Calculated properties

| crystal | space group | case | theory | ε(0) | experimental value |
|---|---|---|---|---|---|
| Al2NaS3I | Cm, #8 | -0.75% isotropic strain within the (001) plane | GGA-PBEsol | 7.1 | - |
| PbSrBa2Se4 | P2/m, #10 | +0.75% isotropic strain within the (001) plane | GGA-PBEsol | 20.6 | - |
| strontium titanium trioxide | P21/m, #11 | uniaxial strain ε = +3% along [001] | r²SCAN | 9.6 | unstrained SrTiO3 (Pm-3m): static permittivity = 310 (300 K, at 10-1000 GHz) |
| RbSbO2 | C2/c, #15 | - | GGA-PBEsol | 10.0 | - |